Simulation summary

C4H11NBr2 (space group No. 62) by a fit to the RPA's screening (on r2SCAN's bands) → screening wavenumber 1.24 Å⁻¹
NH4In8(PH4)I10 (space group No. 1) by a fit to the RPA's screening (on r2SCAN's bands) → screening wavenumber 1.11 Å⁻¹
sodium magnesium hydride (space group No. 62) by a fit to the RPA's screening (on r2SCAN's bands) → screening wavenumber 1.15 Å⁻¹
rubidium tellurite (space group No. 147) by a fit to the RPA's screening (on r2SCAN's bands) → screening wavenumber 1.28 Å⁻¹
ScNbO4 (space group P21212) by a fit to the RPA's screening (on r2SCAN's bands) → screening wavenumber 1.43 Å⁻¹
cesium selenite (space group No. 164) by a fit to the RPA's screening (on r2SCAN's bands) → screening wavenumber 1.27 Å⁻¹
Cs8Zn3BeTi4O16 (space group Pm) by a fit to the RPA's screening (on r2SCAN's bands) → screening wavenumber 1.30 Å⁻¹
tantalum oxytribromide (space group No. 12) by a fit to the RPA's screening (on r2SCAN's bands) → screening wavenumber 1.18 Å⁻¹
CsKSb (space group No. 62) by a fit to the RPA's screening (on r2SCAN's bands) → screening wavenumber 1.06 Å⁻¹
BiAsO3 (space group No. 34) by a fit to the RPA's screening (on r2SCAN's bands) → screening wavenumber 1.31 Å⁻¹
BeGeB2N4 (space group No. 121) by a fit to the RPA's screening (on r2SCAN's bands) → screening wavenumber 1.56 Å⁻¹
Zn2AlPSe2 (space group No. 36) by a fit to the RPA's screening (on r2SCAN's bands) → screening wavenumber 1.22 Å⁻¹